{"compound": "GaSiAsSe", "space_group": "R3m, No. 160", "system": "carriers: holes", "method": "PBEsol, with the gap widened to HSE06's", "high-frequency dielectric constant with the band gap corrected to the HSE06 value": 8.4, "static dielectric constant with the band gap corrected to the HSE06 value": 9.8}
{"compound": "Cd2Si2AsP3", "space_group": "C2, No. 5", "system": "carriers: holes", "method": "PBEsol, with the gap widened to HSE06's", "high-frequency dielectric constant with the band gap corrected to the HSE06 value": 10.0, "static dielectric constant with the band gap corrected to the HSE06 value": 12.5}
{"compound": "chalcopyrite CuGaTe2", "system": "carriers: holes", "method": "PBEsol, with the gap widened to HSE06's", "high-frequency dielectric constant with the band gap corrected to the HSE06 value": 10.0, "static dielectric constant with the band gap corrected to the HSE06 value": 11.6}
{"compound": "α-PbO", "space_group": "P4/nmm", "method": "PBEsol, with the gap widened to HSE06's", "high-frequency dielectric constant with the band gap corrected to the HSE06 value": 5.9, "static dielectric constant with the band gap corrected to the HSE06 value": 17.5}